First-principles data

| Compound | Case | Method | Remark | Result |
|---|---|---|---|---|
| amorphous In-Ga oxide (In:Ga = 1:5) | O atom (bonded to 3 Ga; 3.10 Å from the defect) at an O vacancy holding one H (charge +1; as H on metal; the missing O was bonded to 1 In and 2 Ga; nearest metals Ga at 1.7 Å, Ga at 1.8 Å, In at 2.6 Å, Ga at 3.3 Å and In at 3.7 Å) | DFT (r2SCAN) | such values missed their lab check; a learned potential made the glass | ¹⁷O quadrupolar coupling constant C_Q 5.37 MHz; EFG asymmetry parameter η 0.39 |
| amorphous Ga-Zn oxide (Ga:Zn = 5:1) | O atom (bonded to 3 Ga; 3.18 Å from the defect) at interstitial H (charge -1; as a hydroxyl; nearest metals Ga at 2.3 Å, Ga at 2.4 Å, Ga at 2.6 Å, Zn at 2.7 Å and Ga at 3.1 Å) | DFT (r2SCAN) | such values missed their lab check; a learned potential made the glass; metals trap two of the electrons | ¹⁷O quadrupolar coupling constant C_Q 5.66 MHz; EFG asymmetry parameter η 0.47 |
| amorphous InZnO_x (In/Zn = 2/1) | O atom (neighbours In at 2.09 Å (which has 5 O), In at 2.15 Å (6 O), In at 2.18 Å (5 O), In at 2.31 Å (6 O); 2.48 Å from the defect) at an O vacancy (charge +2; the missing O was bonded to 4 In; nearest metals In at 2.1 Å, In at 2.3 Å, In at 2.5 Å, In at 2.6 Å and In at 3.3 Å) | HSE06 on r²SCAN geometries | such values missed their lab check; a learned potential made the glass | ¹⁷O quadrupolar coupling constant C_Q 2.66 MHz; EFG asymmetry parameter η 0.88 |
| amorphous InGaO_x (In/Ga = 1/2) | O atom (bonded to 2 In and 1 Ga; 3.89 Å from the defect) at interstitial H (charge -1; as H on metal; nearest metals Ga at 1.8 Å, In at 2.0 Å, In at 2.7 Å, Ga at 3.2 Å and In at 3.4 Å) | DFT (r2SCAN) | such values missed their lab check; a learned potential made the glass; usually not the lowest form at this charge | ¹⁷O quadrupolar coupling constant C_Q 6.06 MHz; EFG asymmetry parameter η 0.20 |
| amorphous InGaO_x (In/Ga = 1/1) | O atom (bonded to 3 In and 1 Ga; 3.16 Å from the defect) at an O vacancy (charge +2; the missing O was bonded to 2 In and 1 Ga; nearest metals In at 2.3 Å, In at 2.4 Å, Ga at 3.3 Å, In at 3.4 Å and In at 3.6 Å) | DFT (r2SCAN) | such values missed their lab check; a learned potential made the glass | ¹⁷O quadrupolar coupling constant C_Q 1.27 MHz; EFG asymmetry parameter η 0.89 |
| amorphous mixed oxide of indium, gallium and zinc in the atomic proportions 1:4:1 | O atom (bonded to 1 In and 2 Ga at 1.86 to 2.19 Å), quenched, defect-free, sample ID 7 | HSE06 on r²SCAN geometries | such values missed their lab check; a learned potential made the glass | ¹⁷O quadrupolar coupling constant C_Q -2.68 MHz |
| amorphous mixed oxide of indium, gallium and zinc in the atomic proportions 3:2:1 | O atom (bonded to 1 In and 2 Ga; 3.12 Å from the defect) at interstitial H (charge +1; as a hydroxyl; nearest metals Ga at 2.5 Å, In at 2.7 Å, Zn at 2.8 Å, Ga at 3.1 Å and In at 3.1 Å) | LAK on r²SCAN geometries | such values missed their lab check; a learned potential made the glass; includes a lasting rearrangement of the glass | ¹⁷O quadrupolar coupling constant C_Q 3.57 MHz |
| amorphous InZnO_x (In/Zn = 1/3) | O atom (bonded to 2 In and 2 Zn; 2.82 Å from the defect) at an O vacancy with one H 3.4 Å away (charge -1; as H on metal; the missing O was bonded to 3 In and 1 Zn; the metals nearest to the vacant site are In at 1.7 Å, Zn at 2.0 Å, Zn at 2.2 Å, Zn at 2.7 Å and Zn at 3.0 Å) | LAK on r²SCAN geometries | such values missed their lab check; a learned potential made the glass; it may ionize in a larger cell; metals trap two of the electrons, and in HSE06 such forms are almost never as stable as charge +1 | ¹⁷O quadrupolar coupling constant C_Q 1.70 MHz |
| amorphous GaZnO_x (Ga/Zn = 1/1) | O atom (bonded to 1 Ga and 3 Zn at 1.91 to 2.17 Å), quenched, defect-free, sample ID 8 | DFT (r2SCAN) | such values missed their lab check; a learned potential made the glass | ¹⁷O quadrupolar coupling constant C_Q -2.87 MHz; EFG asymmetry parameter η 0.69 |
| amorphous In-Ga-Zn oxide (In:Ga:Zn = 3:1:1) | O atom (bonded to 3 In and 1 Ga; 3.48 Å from the defect) at interstitial H (charge -1; as a hydroxyl; nearest metals Ga at 2.4 Å, Zn at 2.5 Å, In at 2.6 Å, In at 2.8 Å and In at 2.9 Å) | LAK on r²SCAN geometries | such values missed their lab check; a learned potential made the glass; it may ionize in a larger cell; metals trap two of the electrons, and in HSE06 such forms are almost never as stable as charge +1; includes a lasting rearrangement of the glass; the sign means little, as η is near 1 | ¹⁷O quadrupolar coupling constant C_Q -1.46 MHz |
| amorphous InGaO_x (In/Ga = 3/1) | O atom (bonded to 2 In and 1 Ga; to 1 In and 2 Ga without the defect; 2.43 Å from the defect) at interstitial H (charge -1; as a hydroxyl; nearest metals Ga at 2.3 Å, In at 2.6 Å, In at 2.8 Å, Ga at 3.0 Å and In at 3.3 Å) | LAK on r²SCAN geometries | such values missed their lab check; a learned potential made the glass; the structure isn't a minimum in HSE06; it may ionize in a larger cell; metals trap two of the electrons, and in HSE06 such forms are almost never as stable as charge +1; includes a lasting rearrangement of the glass; the sign means little, as η is near 1 | ¹⁷O quadrupolar coupling constant C_Q 5.09 MHz |
| amorphous-phase InGaZnO4 | O atom (bonded to 2 In, 1 Ga and 1 Zn; 2.79 Å from the defect) at an O vacancy (charge +2; the missing O was bonded to 1 In and 2 Zn; nearest metals Zn at 2.0 Å, In at 2.2 Å, Zn at 2.4 Å, Ga at 2.7 Å and Ga at 2.7 Å) | HSE06 on r²SCAN geometries | such values missed their lab check; a learned potential made the glass | ¹⁷O quadrupolar coupling constant C_Q -1.75 MHz |
| amorphous mixed oxide of indium, gallium and zinc in the atomic proportions 1:1:2 | O atom (bonded to 3 In and 1 Zn; 2.63 Å from the defect) at an O vacancy holding two H (charge 0; as two H on metals; the missing O was bonded to 1 In, 1 Ga and 2 Zn; nearest metals In at 2.1 Å, Zn at 2.1 Å, Zn at 2.1 Å, Ga at 2.5 Å and Zn at 3.4 Å) | HSE06 on r²SCAN geometries | such values missed their lab check; a learned potential made the glass | ¹⁷O quadrupolar coupling constant C_Q 1.58 MHz |
| amorphous mixed oxide of indium, gallium and zinc in the atomic proportions 2:3:1 | O atom (neighbours Ga at 1.82 Å (which has 4 O), In at 2.13 Å (5 O), In at 2.15 Å (6 O); 3.06 Å from the defect) at interstitial H (charge -1; as H on metal; nearest metals In at 1.9 Å, In at 2.0 Å, Ga at 2.7 Å, In at 3.1 Å and Zn at 3.2 Å) | LAK on r²SCAN geometries | such values missed their lab check; a learned potential made the glass; usually not the lowest form at this charge; includes a lasting rearrangement of the glass | ¹⁷O quadrupolar coupling constant C_Q 4.48 MHz; EFG asymmetry parameter η 0.40 |
| amorphous InZnO_x (In/Zn = 1/2) | O atom (bonded to 2 In and 2 Zn; 3.48 Å from the defect) at an O vacancy (charge +2; the missing O was bonded to 1 In and 3 Zn; nearest metals Zn at 1.9 Å, Zn at 2.3 Å, In at 2.3 Å, Zn at 2.6 Å and Zn at 2.9 Å) | DFT (r2SCAN) | such values missed their lab check; a learned potential made the glass | ¹⁷O quadrupolar coupling constant C_Q -1.93 MHz; EFG asymmetry parameter η 0.84 |
| amorphous mixed oxide of indium, gallium and zinc in the atomic proportions 2:1:3 | O atom (bonded to 1 In and 2 Zn; 3.09 Å from the defect) at interstitial H (charge -1; as H on metal; nearest metals In at 1.8 Å, Ga at 1.9 Å, Zn at 2.5 Å, Zn at 3.2 Å and In at 3.3 Å) | HSE06 on r²SCAN geometries | such values missed their lab check; a learned potential made the glass; usually not the lowest form at this charge; includes a lasting rearrangement of the glass | ¹⁷O quadrupolar coupling constant C_Q 5.54 MHz |
| amorphous GaZnO_x (Ga/Zn = 1/2) | O atom (bonded to 1 Ga and 2 Zn; 3.36 Å from the defect) at an O vacancy with one H 3.9 Å away (charge -1; as H on metal; the missing O was bonded to 4 Zn; the metals nearest to the vacant site are Zn at 1.6 Å, Zn at 1.8 Å, Zn at 1.9 Å, Zn at 2.1 Å and Zn at 2.9 Å) | LAK on r²SCAN geometries | such values missed their lab check; a learned potential made the glass; it may ionize in a larger cell; metals trap two of the electrons, and in HSE06 such forms are almost never as stable as charge +1 | ¹⁷O quadrupolar coupling constant C_Q 4.23 MHz |
| amorphous mixed oxide of indium, gallium and zinc in the atomic proportions 2:1:2 | O atom (bonded to 1 In and 2 Ga at 1.86 to 2.12 Å), quenched, defect-free, sample ID 6 | DFT (r2SCAN) | such values missed their lab check; a learned potential made the glass | ¹⁷O quadrupolar coupling constant C_Q 4.30 MHz; EFG asymmetry parameter η 0.64 |
| amorphous InGaO_x (In/Ga = 2/1) | O atom (neighbours In at 2.09 Å (which has 4 O), In at 2.11 Å (6 O), In at 2.29 Å (5 O), In at 2.49 Å (7 O); 2.86 Å from the defect) at an O vacancy holding two H (charge 0; as two H on metals; the missing O was bonded to 2 In and 2 Ga; nearest metals In at 1.9 Å, Ga at 2.1 Å, In at 2.1 Å, Ga at 2.9 Å and Ga at 3.4 Å) | LAK on r²SCAN geometries | such values missed their lab check; a learned potential made the glass; includes a lasting rearrangement of the glass | ¹⁷O quadrupolar coupling constant C_Q 1.98 MHz; EFG asymmetry parameter η 0.12 |
| amorphous GaZnO_x (Ga/Zn = 2/1) | O atom (neighbours Ga at 1.83 Å (which has 4 O), Zn at 1.89 Å (3 O), Zn at 2.06 Å (4 O); 3.32 Å from the defect) at an O vacancy (charge 0; the missing O was bonded to 2 Ga and 1 Zn; nearest metals Ga at 1.2 Å, Ga at 1.5 Å, Zn at 2.7 Å, Ga at 3.5 Å and Zn at 3.6 Å) | HSE06 on r²SCAN geometries | such values missed their lab check; a learned potential made the glass; includes a lasting rearrangement of the glass | ¹⁷O quadrupolar coupling constant C_Q 5.49 MHz; EFG asymmetry parameter η 0.63 |
| amorphous In-Ga-Zn oxide (In:Ga:Zn = 5:1:6) | O atom (bonded to 3 In and 1 Zn at 1.95 to 2.44 Å), defect-free, quenched sample 7 | DFT (r2SCAN) | such values missed their lab check; a learned potential made the glass | ¹⁷O quadrupolar coupling constant C_Q 3.93 MHz; EFG asymmetry parameter η 0.58 |
| amorphous GaZnO_x (Ga/Zn = 1/5) | O atom (bonded to 4 Zn at 1.95 to 1.99 Å), quenched, defect-free, sample ID 4 | DFT (r2SCAN) | such values missed their lab check; a learned potential made the glass | ¹⁷O quadrupolar coupling constant C_Q 1.22 MHz; EFG asymmetry parameter η 0.83 |
| amorphous In-Ga-Zn oxide (In:Ga:Zn = 1:3:6) | O atom (neighbours Ga at 1.92 Å (which has 4 O), Ga at 2.00 Å (4 O), Zn at 2.06 Å (4 O), Zn at 2.26 Å (4 O); 2.39 Å from the defect) at an O vacancy (charge +2; the missing O was bonded to 1 Ga and 3 Zn; nearest metals Ga at 2.0 Å, Zn at 2.1 Å, Zn at 2.7 Å, Zn at 2.8 Å and Ga at 3.4 Å) | HSE06 on r²SCAN geometries | such values missed their lab check; a learned potential made the glass; the sign means little, as η is near 1 | ¹⁷O quadrupolar coupling constant C_Q 2.51 MHz; EFG asymmetry parameter η 0.94 |
| amorphous mixed oxide of indium, gallium and zinc in the atomic proportions 10:1:1 | O atom (neighbours Zn at 1.86 Å (which has 4 O), In at 2.08 Å (6 O), In at 2.14 Å (4 O); 2.7 Å from the defect) at an O vacancy (charge 0; the missing O was bonded to 2 In, 1 Ga and 1 Zn; nearest metals In at 1.4 Å, Ga at 1.7 Å, In at 2.5 Å, Zn at 2.6 Å and In at 3.5 Å) | DFT (r2SCAN) | such values missed their lab check; a learned potential made the glass | ¹⁷O quadrupolar coupling constant C_Q 3.59 MHz; EFG asymmetry parameter η 0.74 |